Calculated properties

Compound & Symmetry & Method & Result \\
\hline
Ruddlesden–Popper Cd2Cl7Cs3 & - & r2SCAN+rVV10 & largest Brillouin figure n⁷p²/ρv 190.3 10⁻⁹ m² s/kg; change of the mean refractive index with pressure 16.07 10⁻³ per GPa; largest acousto-optic figure of merit for longitudinal sound 12.1 10⁻¹⁵ s³/kg \\
AgH3F4 & R-3 & r2SCAN+D4 & volume 9.7 Å³ per atom \\
AgFPbS & P4/nmm, #129 & r2SCAN+rVV10 & volume 18.6 Å³ per atom \\
rhenium tin arsenide Re3SnAs6 & Cmce, #64 & r2SCANh & volume 17.2 Å³ per atom \\